DFT results

When W4Ti3C7 (P6_3/mmc, hexagonal) is calculated with r²SCAN, the shear modulus is 256 GPa and the Young's modulus is 613 GPa.
When GaPbF7 (C2/m, monoclinic) is calculated with r2SCAN+rVV10, the density-of-states mass of the electrons is 0.60 mₑ, the density-of-states mass of the holes is 10.80 mₑ, the electrons' least distance to the next band, among the states near their edge is 1.89 eV, the electron mass in the lightest direction is 0.53 mₑ, the electron mass in the heaviest direction is 0.74 mₑ and the distance from the electrons' edge to the other spin's is 0.00 eV.
We ran r2SCAN+rVV10 on the (110) surface plane of CdY2Se4 (Imma, orthorhombic) and found that its surface energy is 0.49 J/m2.
When NbRb3O4 (Pnma, orthorhombic) is calculated with r²SCAN, the density is 3.96 g/cm³, the energy above competing phases is -127 meV/atom and the cohesive energy is 4.86 eV/atom.
When NaBiV2O8 (C2/m) is calculated with r2SCAN+U, the volume is 14.7 Å³/atom.
When the (211) surface plane of SnZr3 (Pm-3m, cubic) is calculated with r²SCAN, the surface energy is 1.66 J/m2.
We ran r2SCAN+rVV10 on Na4B3H12Br (I-42m, tetragonal) and found that its bulk modulus is 24 GPa.
We ran r²SCAN on MoIrSi (Pnma) and found that its volume is 14.2 Å³/atom.
When Zn2FeRuP4O14 (P-1, triclinic) is calculated with HSE, the calculated least direct gap is 2.82 eV.
We ran derived from a search for surface states (r2SCAN) on celestine (SrSO4) (remark: may differ on a face or cut of like energy) and found that its share of the crystal's semilocal gap that the face keeps is 92 %.
When the (109) surface plane of Re4W2NbTa2 (I4/mmm, tetragonal) is calculated with r²SCAN, the surface energy is 3.18 J/m2.
We ran r²SCAN on the (001) surface plane of Sn4RhSc4 (C2/m, monoclinic) and found that its surface energy is 0.96 J/m2.
When the (010) surface plane of HgAg2I4 (P2/m, monoclinic) is calculated with r2SCAN+rVV10, the surface energy is 0.21 J/m2.
When BiTlCs2Se3 (P2_13, cubic) is calculated with r2SCAN+rVV10, the elongation of the equilibrium shape is 1, the flatness of the equilibrium shape is 1, the share of the equilibrium shape on its main form of face is 43 %, the mean surface energy of the equilibrium shape is 0.30 J/m², the formation energy of a 5 nm particle is -0.838 eV per atom and the sphericity of the equilibrium shape is 0.94.
We ran r2SCAN, against HSE06's band edges on a N dopant on a S site in MgS (P6_3/mmc, hexagonal) and found that its defect's donor level, below the conduction-band bottom is 3.19 eV, its height of N's acceptor level above the valence-band top is 1.08 eV and its defect's deepest level, from the nearer band edge is 1.08 eV.
When PbV2O7 (P-31c) is calculated with r²SCAN, the volume is 17.6 Å³/atom.
When PbIn2Ti3Hf4B6N2 (P3m1, trigonal) is calculated with r²SCAN, the energy of formation is -1.01 eV/atom.
When Bi2Rh3Te (Cmcm, orthorhombic) is calculated with r²SCAN, the net moment is 0.00 μB/atom.
When Pd9Mn7 (I4/mmm, tetragonal) is calculated with r²SCAN, the density is 9.43 g/cm³, the energy above competing phases is -9 meV/atom, the cohesive energy is 4.24 eV/atom and the states at Fermi level is 0.25 per eV per atom.
We ran HSE on In5P8S5 (C2, monoclinic) and found that its calculated band gap is 1.14 eV.
We ran r²SCAN on La2Al3Si3 (P3m1) and found that its bulk modulus is 79 GPa.
We ran r²SCAN on Ga2Zr5Sc3C5Br (R3m, rhombohedral) and found that its net moment is 0.00 μB/atom.
When GaPdLi2 (F-43m, cubic) is calculated with r²SCAN, the bulk modulus is 75 GPa.
When TlRu11O44(IO3) (P1) is calculated with optB86b-vdW, the volume is 16.0 Å³/atom.
We ran r²SCAN on SnPd7Si2 (I4/mmm, tetragonal) and found that its bulk modulus is 172 GPa.
When WAg2S4 (I-42m, tetragonal) is calculated with HSE06+D3, the energy of formation is -0.24 eV/atom.
When Cu8Mo3O20S (Pm, monoclinic) is calculated with HSE, the density is 4.45 g/cm³ and the energy above competing phases is 26 meV/atom.
We ran r²SCAN on an interstitial H atom in InPdTh (P-62m, hexagonal) and found that its binding energy of one added H atom is 0.37 eV, its volume that one added H atom takes up is 3.7 Å³ and its change of the cell's net moment with one H atom added is 0.00 μB.
We ran r2SCAN+rVV10 on CrTa2Re2O15 (C2) and found that its density is 6.48 g/cm³ and its cohesive energy is 6.10 eV/atom.
We ran r²SCAN on the (001) surface of Sr3Ru8O18 (C2/m) (remark: on the Sr side of (001), next to O and Sr) and found that its barrier to splitting gaseous H2 in r2SCAN is 0.19 eV, its transition-state energy for splitting H2 in r2SCAN is 0.19 eV and its energy of H2's fragments side by side in r2SCAN is 0.15 eV.
When Zr3Y4N8 (P4_132, cubic) is calculated with HSE, the net moment is 0.00 μB/atom.
We ran r²SCAN on SnLa (Pnma, orthorhombic) and found that its shear modulus is 36 GPa and its Young's modulus is 89 GPa.